Calculated properties

Compound; Case; Functional; Remark; Result
a free-standing (101) film of 8 cation layers cut from polar orthorhombic (Pca21) HfO2; polar axis c, 1×2 cell, with 3 × (F⁻ added on the positive face and O replaced by F on the negative face) per 73 Å² cell; PBEsol on r2SCAN+rVV10 geometries; not checked against measurements; "parent-crystal ΔE vs. bulk monoclinic (P21/c) 60.0 meV per cation; vacuum level of the positively polarized surface relative to the negatively polarized surface 1.13 eV"
isolated slab with 6 metal-atom layers built from bulk P42/nmc ZrO2 in the (001) orientation; Miller indices referred to a 3.6 × 3.6 × 5.2 Å cell, 1 HF adsorbed per 26 Å² surface cell on each side; LDA on r2SCAN+rVV10 geometries; not checked against measurements; parent-crystal ΔE vs. bulk monoclinic (P21/c) 54.7 meV per cation
a free-standing (001) film of 6 cation layers cut from tetragonal (P42/nmc) Hf0.5Zr0.5O2; indexed on a 3.6 × 3.6 × 5.2 Å cell, Hf and Zr in alternate planes, with 2 H2O taken up on each face per 26 Å² cell; r2SCAN+rVV10; not checked against measurements; parent-crystal ΔE vs. bulk monoclinic (P21/c) 94.5 meV per cation